Computed values

According to ωB97X-D3(BJ), gaseous S(NHMe)(NEtMe)⁻ (doublet, in loosely held pieces, anion of: (ethylmethylamido)(methylamido)sulfur) (remark: the ion is at best metastable) has a shortest S-N distance of 1.776 Å.